DFT results

| Compound | Space group | System | Functional | Remark | Result |
|---|---|---|---|---|---|
| ZnInGaO4 | R3m | substitutional calcium on the gallium site (Ca(Ga)), orientationally averaged, ordered configuration, 1×10²⁰ cm⁻³ defects in the -1 charge state, without scattering by free carriers | r2SCAN + T-matrix and Boltzmann transport | this method missed its lab check on dopants that give free carriers; the real, disordered material conducts heat much less well | lattice thermal conductivity at 300 K (with only the defect's mass change) 24.4 W/(m K) |
| SiHF2(ads) on Si-terminated TiSi2(111), C54 phase | - | - | r2SCAN+rVV10//rev-vdW-DF2 | the same calculation in rev-vdW-DF2 missed its lab check | formation energy (against HF(g), SiH4(g) and H2(g)) -3.04 eV |